DFT results

r²SCAN gives a neutral vacant As site (next to 3 Al and 1 In) in InGaAlAs3 (P3m1) (24-atom cell, chemical potentials of the pure elements) a formation energy E_f of 3.8 eV. SevenNet-l3i5+D3(BJ) (machine-learned potential) predicts that a neutral Si vacancy in SiSe2 (Ibam) (36-atom cell, Se-rich) has a formation energy E_f of 1.8 eV. SevenNet-l3i5 (machine-learned potential) predicts that a neutral vacant Si site in SnSiO4 (P-421m) (24-atom cell, chemical potentials of the pure elements) has a formation energy E_f of 12.8 eV. PBE gives a neutral vacant N site (site 4 of 4) in GeSi2N4 (Cc) (28-atom cell, chemical potentials of the pure elements) (remark: doubtful) a formation energy E_f of 3.9 eV. LDA predicts that a neutral vacant S site (site 3 of 3) in Mo4S3Se5 (P3m1) (36-atom cell, chemical potentials of the pure elements) (remark: doubtful: it includes the strain energy of another functional's geometry) has a formation energy E_f of 4.0 eV. SevenNet-0 (machine-learned potential) gives a neutral F interstitial in hexagonal-diamond Ge (P63/mmc) (48-atom cell, from the pure elements) a formation energy E_f of -2.0 eV. PBE predicts that a neutral vacant N site (next to 6 Sc) in Sc2GaAlN4 (R3m) (32-atom cell, chemical potentials of the pure elements) has a formation energy E_f of 4.0 eV. r²SCAN gives a neutral vacant S site (3-fold site) in Chevrel-phase Mo6SnS8 (30-atom cell, chemical potentials of the pure elements) (remark: doubtful: it includes the strain energy of another functional's geometry) a formation energy E_f of 2.8 eV.